crystal; symmetry; functional; remark; enthalpy of formation [eV atom⁻¹]
HfTiN2; P4/mmm; PBE; doubtful: it includes the strain energy of another functional's geometry; -1.69
tetragonal NbTiO4 (niobium titanium oxide); I-4m2, tetragonal; SevenNet-0 (machine-learned potential); -; -2.76
Ga2BiSe4; P4/nnc; SevenNet-0+D3(BJ) (machine-learned potential); -; -0.54
rhombohedral MgScGaO4 (magnesium scandium gallium oxide); R3m, rhombohedral; PBE; doubtful: it includes the strain energy of another functional's geometry; -2.71
rhombohedral ordered Sn0.375Ge0.625; R3, rhombohedral; LDA; doubtful: it includes the strain energy of another functional's geometry; 0.15
monoclinic InAl2N3 (indium aluminum nitride); Cm, monoclinic; PBE; doubtful: it includes the strain energy of another functional's geometry; -0.97
MgCdZn2S4; Cm; r2SCAN; -; -1.08
Ir2ZnSi2; P-3m1; rev-vdW-DF2; doubtful: it includes the strain energy of another functional's geometry; -0.35
hexagonal intermetallic NaIn2; P6/mmm, hexagonal; PET-OMat-S (machine-learned potential); -; -0.14
TaNb2WO8; P-1; PBEsol; -; -2.44
rhombohedral GaBSb2; R3m, rhombohedral; PBE; -; 0.28
trigonal K2As2SnS6; P-3, trigonal; LDA; -; -0.71